Computed values

r²SCAN run on trigonal K4BN2Cl in P321 finished: energy of formation = -0.93 eV/atom